DFT results

Task: estimate the LAK ΔSCF on r2SCAN geometries result for a Hf atom (bonded to 6 O at 2.02 to 2.21 Å and 1 H at 2.15 Å; bonded to the added H; 3.2 Å into the monoclinic HfO2(010) from the electrode's outer plane) at H on O's site (1.8 Å into the monoclinic HfO2(010) from the electrode's outer plane) in a stack of Mo(110)/m-HfO2(010)/Mo(110) stack with 5.6 extra O atoms per nm² (remark: atoms' shifts narrowly missed their lab check; one small model of the interface; a final state screened by an electron from the metal, up to 1 eV under the poorly screened one; the oxide's binding energies are probably too high).
Answer: Fermi-referenced Hf 4f binding energy of the solid minus the vacuum-referenced value for HfF4 gas -8.57 eV

Q: What does PBEsol ΔSCF on r2SCAN geometries give for a Hf atom (bonded to 4 O at 2.08 to 2.29 Å and 2 W at 3.04 to 3.12 Å; 2.2 Å from the defect's centre; 2.4 Å into the orthorhombic Hf0.5Zr0.5O2 from the electrode's outer plane that the polarization points towards) at an O vacancy (2.0 Å into the orthorhombic Hf0.5Zr0.5O2 from the electrode's outer plane that the polarization points towards) in a stack of W(001)/orthorhombic Hf0.5Zr0.5O2/W(001) stack (remark: atoms' shifts narrowly missed their lab check; one small model of the interface; a final state screened by an electron from the metal, up to 1 eV under the poorly screened one; the oxide's binding energies are probably too high)?
A: The Fermi-referenced Hf 4f binding energy of the solid minus the vacuum-referenced value for HfF4 gas is -9.21 eV.

Task: estimate the PBEsol ΔSCF on r2SCAN geometries result for a Hf atom (bonded to 7 O at 2.05 to 2.40 Å and 1 F at 2.69 Å; bonded to the added F; 3.2 Å into the monoclinic HfO2(010) from the electrode's outer plane) at interstitial F (0.6 Å outside the electrode's outer plane) in a stack of stack of HfO2 (monoclinic, (010) orientation) between TiN(001) electrodes with its oxygen content raised by 7.5 atoms/nm² (remark: atoms' shifts narrowly missed their lab check; one small model of the interface; includes a wider rearrangement of the stack; atoms move off their sites; the oxide's binding energies are probably too high).
Answer: Fermi-referenced Hf 4f binding energy of the solid minus the vacuum-referenced value for HfF4 gas -8.89 eV